Calculations on AlF$_{3}$ adsorbed on the Al/Rh-terminated RhAl(110) surface with rev-vdW-DF2 yield a shortest Al–Rh bond length between adsorbate and surface of 2.44 Å, a d$_{min}$(Al_ads-Al_surf) of 2.85 Å, a shortest F–Al bond length between adsorbate and surface of 1.91 Å and a longest aluminum-fluorine bond length in the adsorbate of 1.82 Å.

With vdW-DF2, we obtain for Al(NMe2)3 adsorbed on bare Rh(111) (coverage 1.01 per nm², intact) a shortest bond from adsorbate Al to surface Rh of 2.61 Å.